1. ligand exchange Sc(N(CH3)2)3(g) + SiH2Cl2(g) → Sc(N(CH3)2)2Cl(g) + SiH2ClN(CH3)2(g): ωB97X-D3(BJ) newly formed Sc–Cl bond distance in product 1 2.35 Å, first-product Mayer bond order for the newly created Sc–Cl bond 0.95, Hirshfeld atomic charge of scandium in product 1 0.68 e, new Si–N bond length in the second product 1.70 Å, Mayer bond order of the new Si-N bond in the second product 1.21, Hirshfeld partial charge q(Si) in the second product 0.36 e